We ran HSE06 hybrid DFT on orthorhombic LiSr4BiTe3 (No. 57) and found that its calculated min. direct gap is 1.81 eV and its bandgap calculated with spin–orbit coupling (SOC) is 1.38 eV.